Simulation summary

With HSE06 hybrid DFT, we obtain for Ge1 Si1 V1 in P3212 an electronic density of states near the Fermi level (within about 0.4 eV) of 0.328 states/eV per atom.
With HSEsol, we obtain for the (11-20) lead sulfide surface in P63/mmc (4.1 Å slab) a conduction band minimum below the vacuum level of 3.24 eV. In the lab, PbS (Fm-3m) shows an electron affinity of 4.6 eV (300 K).
With PET-OMAD-S (machine-learned potential), we obtain for Al2 As4 Ga1 In7 P6 in C2 a bulk modulus B0 of 63 GPa.
With HSE06 hybrid DFT, we obtain for Pd substituting for Ni in Rb2Co2NiS4 in Fmmm (1 in 4) a substitution energy of 0.22 eV.
With BEEF-vdW, we obtain for Ba3 Mn2 O9 W1 in P-3m1 a maximum local spin moment of 3.686 Bohr magnetons.
With DFT (PBEsol), we obtain for As2 Pt1 Sr1 in Cmcm a ΔEf of -0.84 eV atom⁻¹.
With r2SCAN meta-GGA, we obtain for the (100) Sn1 Te3 surface in P4/nmm (8.8 Å slab) (remark: doubtful: the cells may differ in a second way, such as a distortion that only some of them made, so their differences needn't come from the stated change) a vacuum work function of 4.54 eV.
With r2SCAN meta-GGA, we obtain for the (10-10) tin arsenide surface in P63/mmc (6.9 Å slab) (remark: doubtful) an electronic density of states near the Fermi level (within about 0.2 eV) of 0.375 states/eV per atom.
With HSE06 hybrid DFT, we obtain for the (100) N1 Sb2 Sr4 surface in I4/mmm (7.5 Å slab) a vacuum work function of 3.20 eV.
Calculations on Ca3Cu4Ga4 in I-43m with r2SCAN meta-GGA yield a unit cell dimension a of 7.473 angstrom, a calculated density of 5.200 g/cc, an average nearest-neighbor distance of 2.532 angstrom and a minimum distance between any two atoms of 2.327 angstrom.
With PET-OMat-S (machine-learned potential), we obtain for Ba1 F6 Mo1 in R-3m a lowest zone-center optical phonon frequency (negative if imaginary) of -54.18 1/cm.
With BEEF-vdW, we obtain for V_Ga^{0} in Al1 As1 Ga1 Sb1 in P-4m2 (32-atom supercell, referenced to the pure elements) (remark: doubtful: it includes the strain energy of another functional's geometry) an E_f of 2.15 eV.